Simulation summary

PBEsol gives Rb2ZrCl2I4 [C2/m] (remark: doubtful) a CBM effective mass of 1.30 m0. PBEsol+D3(BJ) predicts that ordered MgSn0.5Si0.5As2 [I-4] has a CBM effective mass of 0.10 m0. PBEsol+D3(BJ)+U gives ordered Zn0.5Cd0.5S0.25Se0.25Te0.5 [Fmm2] a CBM effective mass of 0.10 m0. PBEsol gives Li2ScBiTe4 [P2/m] (remark: doubtful) a CBM effective mass of 0.57 m0.